Computed values

Compound  Space group  Case  Method  Remark  Result
Hf2Pt2Se7Te  Pm, no. 6  -  r2SCAN+rVV10  -  electronic density of states near the Fermi level (within about 0.4 eV) 0.167 states/eV per atom
Si3Ge2C  Imm2, no. 44  -  revTPSS  -  electronic density of states near the Fermi level (within about 0.4 eV) 0.092 states/eV per atom
Ce4Mn4Si3Ge  I4mm, no. 107  -  GGA-PBEsol  -  electronic density of states near the Fermi level (within about 0.4 eV) 2.010 states/eV per atom; Hill shear modulus 20.84 GPa; aggregate Young's modulus Y (VRH) 58.16 GPa; maximum zone-centre phonon frequency ω_max of the modelled cell 371.5 cm^-1; formation energy referenced to the P4/nmm phases of CeMnSi and CeMnGe 1.052 meV/atom; Hill-averaged Poisson ratio 0.395
Sn3TeSe8  R-3m, no. 166  -  rVV10  -  electronic density of states near the Fermi level (within about 0.4 eV) 0.336 states/eV per atom; Hill shear modulus 14.68 GPa; aggregate Young's modulus Y (VRH) 37.94 GPa; elastic constant C11 80.11 GPa; elastic constant C12 27.14 GPa; elastic constant C13 15.37 GPa
In2AlGaN3As  Pm, no. 6  -  HSE12s  -  electronic density of states near the Fermi level (within about 0.4 eV) 0.074 states/eV per atom; formation energy referenced to the Pm phases of In2Al2N3As and In2Ga2N3As -4.545 meV/atom
NbFeIr6  P-6m2  -  DFT-LDA  not the ground state  electronic density of states near the Fermi level (within about 0.4 eV) 0.803 states/eV per atom; electron spin polarization in an energy window around EF 24.08 %; largest local spin magnetic moment μ_spin 2.541 Bohr magnetons
Ca6Mg2CuAg3  I4mm, no. 107  -  AM05  -  electronic density of states near the Fermi level (within about 0.4 eV) 0.728 states/eV per atom
Ta10VMo  I4/mmm, no. 139  -  SOGGA  -  electronic density of states near the Fermi level (within about 0.4 eV) 1.249 states/eV per atom; formation energy referenced to the P4/mmm phases of Ta5V and Ta5Mo 0.007 meV/atom
In6GaNAs6  R3m  -  DFT-LDA  -  electronic density of states near the Fermi level (within about 0.4 eV) 0.108 states/eV per atom
SnGe5P6  Cm, no. 8  -  SCAN+rVV10  -  electronic density of states near the Fermi level (within about 0.4 eV) 0.056 states/eV per atom
NbPt3S8  P-3m1, no. 164  -  r2SCAN+rVV10  -  electronic density of states near the Fermi level (within about 0.4 eV) 0.312 states/eV per atom
FeIr3  P4/mmm, no. 123  biaxial ε∥ = +3.6%, (110) plane  GGA-PBEsol  -  electronic density of states near the Fermi level (within about 0.4 eV) 1.135 states/eV per atom; maximum zone-centre phonon frequency ω_max of the modelled cell 202.4 cm^-1; largest local spin magnetic moment μ_spin 2.620 Bohr magnetons; strain energy 67.32 meV/atom; mean biaxial stress (tension positive) 20.73 GPa
Ca2Cu2Ga  C2/m, no. 12  -  GGA-PBEsol  -  electronic density of states near the Fermi level (within about 0.4 eV) 0.521 states/eV per atom
gray tin (Sn)  -  -  HSE  -  electronic density of states near the Fermi level (within about 0.4 eV) 0.040 states/eV per atom
ordered Sn0.6Ge0.4S2  P-3m1, no. 164  with the lattice vectors of Sn3Ge2Se10  DFT-LDA  -  electronic density of states near the Fermi level (within about 0.4 eV) 0.223 states/eV per atom
Ba3Ti2S6  I4/mmm, no. 139  -  GGA-PBEsol  -  electronic density of states near the Fermi level (within about 0.4 eV) 0.622 states/eV per atom; electron spin polarization in an energy window around EF 8.18 %; largest local spin magnetic moment μ_spin 0.095 Bohr magnetons
BaSr2FeO5  Immm  -  HSE  -  electronic density of states near the Fermi level (within about 0.4 eV) 0.162 states/eV per atom; electron spin polarization in an energy window around EF 100 %; largest local spin magnetic moment μ_spin 3.678 Bohr magnetons
Sr8RuIr3  Pm-3m, no. 221  +1% uniaxial strain parallel to [111]  TM  -  electronic density of states near the Fermi level (within about 0.4 eV) 0.763 states/eV per atom; strain energy 0.175 meV/atom; σ (uniaxial, tension positive) 0.212 GPa
TaV5N3  Cm  -  r²SCAN  -  electronic density of states near the Fermi level (within about 0.4 eV) 0.561 states/eV per atom; maximum zone-centre phonon frequency ω_max of the modelled cell 692.5 cm^-1; formation energy referenced to the P-31m phases of Ta2N and V2N 29.07 meV/atom
Hf2Sn2Te5S3  P1  -  BEEF-vdW  -  electronic density of states near the Fermi level (within about 0.4 eV) 0.124 states/eV per atom
Pd2RhAl3  P-3m1, no. 164  -  DFT-LDA  -  electronic density of states near the Fermi level (within about 0.4 eV) 0.437 states/eV per atom; formation energy referenced to the Pm-3m phases of RhAl and PdAl 35.23 meV/atom
NbW4Mo  Amm2  -  HSE  -  electronic density of states near the Fermi level (within about 0.4 eV) 0.346 states/eV per atom
TiNbWAl  Cmm2  -  HSE12s+SOC  -  electronic density of states near the Fermi level (within about 0.4 eV) 0.411 states/eV per atom
CrPt2Ni  P4/mmm, no. 123  -  r2SCAN+rVV10  -  electronic density of states near the Fermi level (within about 0.4 eV) 0.924 states/eV per atom; electron spin polarization in an energy window around EF 27.16 %; largest local spin magnetic moment μ_spin 3.025 Bohr magnetons